First-principles data

* monoclinic Bi4Se4I3Cl (space group Cm, no. 8): rVV10 harmonic mean of the directional hole effective masses 0.811 m_e, G_VRH 11.77 GPa, aggregate Young's modulus Y (VRH) 30.27 GPa, maximum zone-centre phonon frequency ω_max of the modelled cell 176.4 cm^-1, mixing energy relative to BiSeI and BiSeCl in the P63mc structure 5.623 meV atom⁻¹, polycrystalline Poisson's ratio ν (Hill average) 0.286
* rhombohedral BaSr2Mn2O8 (space group R3m, no. 160): r2SCAN meta-GGA (remark: doubtful) harmonic mean of the directional hole effective masses 2.595 m_e
* monoclinic HfSnPt2Se8 (space group P2/m, no. 10): r²SCAN+rVV10 harmonic mean of the directional hole effective masses 0.482 m_e
* orthorhombic SrInCuS3 (space group Cmcm, no. 63): DFT (PBEsol) (remark: doubtful) harmonic mean of the directional hole effective masses 0.749 m_e
* rhombohedral NaPt2S3 (space group R-3m, no. 166): TASK harmonic mean of the directional hole effective masses 1.306 m_e
* trigonal HgZn5S4Se2 (space group P3m1, no. 156): r2SCAN meta-GGA harmonic mean of the directional hole effective masses 0.475 m_e
* trigonal CaSiSeO6 (space group P312, no. 149): HSE06 hybrid DFT (remark: doubtful) harmonic mean of the directional hole effective masses 5.108 m_e
* monoclinic KNaH4N2 (space group Pm, no. 6): SCAN+rVV10 (remark: doubtful: the cell isn't fully relaxed) harmonic mean of the directional hole effective masses 1.383 m_e
* tetragonal Cs5CuO2Te (space group P4/mmm, no. 123): r²SCAN+D3(BJ)-ATM (remark: doubtful) harmonic mean of the directional hole effective masses 2.414 m_e
* orthorhombic Ca2SnS3 (space group Immm, no. 71): rev-vdW-DF2 (remark: doubtful: the cell's symmetry or starting geometry may have kept it from a lower structure) harmonic mean of the directional hole effective masses 0.317 m_e
* tetragonal GaAl2PAs2 (space group I-4m2, no. 119): PBEsol+SOC harmonic mean of the directional hole effective masses 0.225 m_e
* tetragonal CsRbSr2As2 (space group P4mm, no. 99): r2SCAN meta-GGA harmonic mean of the directional hole effective masses 0.778 m_e